{"formula": "wurtzite AlN with Zn on 8.33% of the cation sites and Hf on 8.33% of the cation sites", "case": "(0001) film at +3% biaxial strain, one quasi-random Al40Zn4Hf4N48 cell", "xc": "DFT (LDA)", "remark": "not checked against measurements", "ε11^S (static, ⊥ c)": 9.44, "static dielectric constant parallel to c at constant strain, ε∥^S": 13.08}
{"formula": "180° wall between polar domains on the (11-20) plane of wurtzite GaN", "case": "the armchair inversion boundary, at -4% biaxial strain across the polar axis", "xc": "r²SCAN+rVV10", "remark": "not checked against measurements", "wall energy [mJ/m²]": 503.4, "Peierls energy barrier for one-step translation of the whole domain wall [mJ/m²]": 446.3, "depinning field for rigid motion of the whole domain wall at 0 K [MV/cm]": 34, "polarisation change across the domain wall [μC/cm²]": 304.4}
{"formula": "Cl2 adsorbed on the hydroxylated monoclinic ZrO2 (-111) surface (4.5 bridging OH/nm²)", "case": "coverage 0.75 per nm², intact", "xc": "r²SCAN+rVV10", "remark": "at best metastable, as a reacted form is lower in r2SCAN+rVV10; a bond of the surface opens", "shortest interfacial Cl-Zr bond, adsorbate Cl to substrate Zr [angstrom]": 2.90, "shortest interfacial Cl-O bond, adsorbate Cl to substrate O [angstrom]": 1.98, "length of the shortest O-H···Cl H-bond, measured from the surface H atom to the acceptor [angstrom]": 2.38, "largest Δr(Cl–Cl) upon adsorption [angstrom]": 0.347}
{"formula": "clean Ge(001)-(2×1) under +1.5% biaxial strain", "case": "reaction SiHCl3(g) → SiHCl2* + Cl* (dissociative adsorption; the two halves go to facing atoms of two dimer rows) at whichever two nearby dimer atoms give the lowest path (bare Ge and bare Ge), 2.64 nm² cell", "xc": "rev-vdW-DF2//r²SCAN+rVV10", "remark": "r2SCAN+rVV10 missed its lab check on barriers", "surface reaction barrier from the adsorbed reactant, E_act [eV]": 0.10, "apparent activation energy (TS relative to the separated reactants) [eV]": -0.32, "reverse activation energy [eV]": 0.75, "overall energy barrier (largest rise from any state to a later one) [eV]": 0.10}